tetragonal P4mm PbTiO3(001) ferroelectric capacitor with Ag(001) electrodes under short-circuit boundary conditions, 17 cation planes thick, ending in PbO, fcc Ag strained to fit the film, abrupt single-domain model, at the interface that the polarization points away from
functional: r2SCAN+rVV10
remark: not checked against measurements; the electrode is strained by up to 5.0%
areal number density of film O to electrode Ag contacts: 6.6 per nm²
d_min(O_film–Ag_electrode): 2.19 angstrom
mean contact distance d(O_film–Ag_electrode): 2.19 angstrom
areal number density of film Pb to electrode Ag contacts: 6.6 per nm²
d_min(Pb_film–Ag_electrode): 2.87 angstrom
mean contact distance d(Pb_film–Ag_electrode): 2.87 angstrom